{"compound": "cubic perovskite strontium ferrate(IV)", "space_group": "Pm3̄m", "system": "+1.5% biaxial strain in the (110) plane", "method": "SevenNet-0 (machine-learned potential)", "minimum optical phonon frequency ω_min at the Γ point (imaginary modes negative) [1/cm]": 100.1}
{"compound": "CdInAlSe₄", "space_group": "I4̄", "method": "GGA-PBEsol", "minimum optical phonon frequency ω_min at the Γ point (imaginary modes negative) [1/cm]": 60.60, "mean high-frequency relative permittivity": 7.151, "directionally averaged lattice thermal conductivity κL at room temperature [W m-1 K-1]": 4.086, "in-plane (⊥ c) lattice thermal conductivity at room temperature [W m-1 K-1]": 3.739, "lattice contribution to the c-axis thermal conductivity at room temperature [W m-1 K-1]": 4.779, "average lattice thermal conductivity of the isotopically pure crystal at room temperature [W m-1 K-1]": 4.152}
{"compound": "Ag2AsGaO4", "space_group": "P-3m1", "system": "on the lattice of Ag2InGaO4", "method": "MACE-MPA-0 (machine-learned potential)", "minimum optical phonon frequency ω_min at the Γ point (imaginary modes negative) [1/cm]": -102.7}
{"compound": "SiAsS", "space_group": "P1̄", "system": "+2.4% uniaxial strain along [100]", "method": "rVV10", "minimum optical phonon frequency ω_min at the Γ point (imaginary modes negative) [1/cm]": 100.8}
{"compound": "Ta₂Nb₅", "space_group": "I4/mmm", "method": "GGA-PBEsol", "minimum optical phonon frequency ω_min at the Γ point (imaginary modes negative) [1/cm]": 33.97}
{"compound": "HfTiGe₂O₈", "space_group": "Cmmm", "method": "r²SCAN", "minimum optical phonon frequency ω_min at the Γ point (imaginary modes negative) [1/cm]": 102.3}
{"compound": "BaMg3La2", "space_group": "P4/mmm", "system": "-4.5% uniaxial strain along [110], other dimensions held", "method": "HSE", "minimum optical phonon frequency ω_min at the Γ point (imaginary modes negative) [1/cm]": 55.95}
{"compound": "In3Sn2", "space_group": "P-3m1", "method": "r²SCAN", "minimum optical phonon frequency ω_min at the Γ point (imaginary modes negative) [1/cm]": 40.97}